{"compound": "B4 ZnO", "system": "vacancy–Si complex (V(Zn)–Si(Zn)), charge +2, spin 1, about Cs symmetry, nucleus: O with 4 Zn at 1.95 to 1.99 Å, 3.02 Å from the atom with the most spin, mean of 2 alike", "method": "r2SCAN on HSE06 geometries", "¹⁷O C_Q [MHz]": -0.78, "Voronoi spin population of the atom [electrons]": 0.050}